DFT results

LAK on r2SCAN geometries predicts that an O atom (bonded to 2 In and 2 Ga; to 1 In and 2 Ga without the defect; 2.41 Å from the defect) at interstitial H (charge -1; as H on metal; nearest metals Ga at 1.6 Å, Ga at 1.8 Å, Ga at 2.6 Å, Zn at 2.7 Å and Zn at 3.4 Å) in InGaZnO₄ (amorphous, low density, 5.24 g/cm³) (remark: such values missed their lab check; a learned potential made the glass; usually not the lowest form at this charge) has a quadrupole coupling C_Q of ¹⁷O of -1.73 MHz.